1. Hg3S2Se in C2, No. 5: HSE06@PBE theoretical smallest direct gap 1.599 eV
2. AsP, sheet: GGA-PBEsol theoretical smallest direct gap 0.706 eV
3. In2GaAlO6 in R3, No. 146, (0001) in-plane biaxial strain of +2.4%, no out-of-plane cell relaxation: HSE06@PBE theoretical smallest direct gap 3.498 eV
4. potassium cadmium fluoride in Pm-3m, No. 221, in the unit cell of KZnF3: GW (G0W0 from PBE) theoretical smallest direct gap 9.890 eV
5. In2GaP2As in Imm2, No. 44, +0.75% biaxial strain parallel to (001): WC theoretical smallest direct gap 0.292 eV
6. GST124, sheet, -1% uniaxial strain along the shortest lattice vector: HSE06@PBE theoretical smallest direct gap 1.159 eV
7. CsKGe2Cl6 in P4/mmm, No. 123, pressure: 3 GPa: GGA-PBEsol (remark: doubtful: the gap is so narrow that the bands may be crossed or inverted) theoretical smallest direct gap 0.026 eV
8. SnSi3O8 in P2/m, No. 10, uniaxial [001] strain of +1.5%: GW (G0W0 from PBE) theoretical smallest direct gap 5.268 eV
9. Cd5HgS6 in P3m1, No. 156: HSE06@PBE theoretical smallest direct gap 1.551 eV
10. pyrochlore Pb2Nb2O7: HSE06@PBE theoretical smallest direct gap 2.636 eV
11. La2ScInO6 in P21/c, No. 14, (001) in-plane biaxial strain of +2.4%, no out-of-plane cell relaxation: HSEsol theoretical smallest direct gap 5.656 eV
12. Cd2SeTe in P3m1, No. 156, +1.5% biaxial strain parallel to (0001): mBJ theoretical smallest direct gap 1.401 eV